Relaxed structures from a DFT study of the aqueous cleavage of the Si-Si bond of SiH(NH2)2-SiH3 (a cluster model of silicon-rich nitride) by F⁻; 3 further explicit waters

They can include metastable forms and fragments. Learned potentials proposed many of the starting structures.

The reactants' complex (1 F, 14 H, 2 N, 3 O and 2 Si atoms, charge -1, singlet), relaxed in B3LYP-D4 in a continuum of water:
22
pbc="F F F"
N -0.082 -0.403 -1.913
Si 0.261 -1.582 -0.682
N -0.664 -1.164 0.72
Si 2.593 -1.527 -0.366
F -1.436 2.69 0.831
O 0.386 2.322 -1.04
O 0.071 1.313 2.415
O -2.893 0.609 0.126
H 0.514 -0.415 -2.742
H -1.056 -0.321 -2.211
H -0.172 -2.969 -1.021
H -0.965 -1.942 1.308
H -0.332 -0.397 1.318
H 3.342 -1.742 -1.636
H 3.016 -0.215 0.195
H 3.009 -2.588 0.592
H -0.306 2.485 -0.347
H 0.24 1.386 -1.315
H -0.535 1.873 1.848
H -0.37 1.254 3.275
H -2.394 1.431 0.376
H -2.227 -0.101 0.269

The products' complex (1 F, 14 H, 2 N, 3 O and 2 Si atoms, charge -1, singlet), relaxed in B3LYP-D4 in a continuum of water:
22
pbc="F F F"
N -1.64 0.364 1.519
Si -0.874 1.478 0.423
N 0.876 1.2 1.639
Si 0.402 -2.729 -0.066
F -2.392 1.839 -0.347
O -1.208 -0.211 -2.828
O 2.482 0.667 -1.204
O -0.044 1.028 -0.886
H -2.56 0.009 1.268
H 2.598 -0.292 -1.266
H -0.733 2.891 0.884
H 1.633 1.787 1.282
H 0.726 1.465 2.616
H 0.699 -4.177 0.088
H -1.05 -2.551 -0.297
H 0.808 -2.019 1.17
H -0.781 0.306 -2.055
H -1.107 -0.347 2.012
H 1.226 0.238 1.635
H 1.479 0.799 -1.046
H 1.167 -2.198 -1.219
H -1.709 0.451 -3.324

An intermediate (1 F, 14 H, 2 N, 3 O and 2 Si atoms, charge -1, singlet), relaxed in B3LYP-D4 in a continuum of water:
22
pbc="F F F"
N -1.416 -0.029 -0.63
Si 0.015 0.964 -0.289
N 1.161 0.527 0.987
Si 0.486 2.813 -1.685
F 0.953 -0.148 -1.394
O -2.04 -2.026 1.19
O 1.376 -2.721 -0.616
O 0.609 -2.027 2.03
H -2.299 0.474 -0.546
H -1.413 -0.542 -1.512
H -0.8 1.869 0.68
H 2.11 0.297 0.694
H 1.199 1.171 1.776
H -0.782 3.442 -2.177
H 1.325 2.607 -2.908
H 1.169 3.899 -0.912
H -2.672 -1.624 1.804
H -1.805 -1.29 0.544
H 1.237 -1.813 -0.963
H 1.151 -2.626 0.336
H 0.794 -1.095 1.724
H -0.358 -2.12 1.867

An intermediate (1 F, 14 H, 2 N, 3 O and 2 Si atoms, charge -1, singlet), relaxed in B3LYP-D4 in a continuum of water:
22
pbc="F F F"
N 2.081 -0.777 1.058
Si 2.167 -0.079 -0.496
N 0.759 -0.462 -1.378
Si -2.55 -1.721 -0.159
F 3.421 -0.596 -1.406
O -0.696 2.083 -1.685
O -0.78 2.632 1.063
O -0.587 0.065 1.965
H 1.927 -1.783 1.151
H 2.728 -0.453 1.778
H 2.438 1.359 -0.325
H -0.04 -0.891 -0.901
H 0.831 -0.793 -2.34
H -3.088 -3.088 0.266
H -3.909 -1.068 -0.414
H -2.268 -2.094 -1.616
H -0.201 1.234 -1.667
H -0.745 2.334 -0.735
H -0.698 1.708 1.422
H 0.034 3.079 1.34
H 0.331 -0.212 1.739
H -1.155 -0.475 1.34
